We ran DFT (LDA) on Fe$_{2}$CoRh (No. 225) (remark: doubtful: it includes the strain energy of another functional's geometry) and found that its energy of mixing from FeRh and FeCo in the Pm-3m structure is 32.91 meV/atom.